Computed values

[r²SCAN] ordered Pd3PtZn1.5Cd0.5 in I4mm: Debye temperature from elastic constants = 296.7 K
[GGA-PBEsol] Sc3As2S in C2/m: Debye temperature from elastic constants = 463.2 K
[GGA-PBEsol] Ni3Te2Se4 in C2/m: Debye temperature from elastic constants = 302.0 K
[MACE-MPA-0 (machine-learned potential)] Cu2PtNiAl4 in P4/mmm: Debye temperature from elastic constants = 307.1 K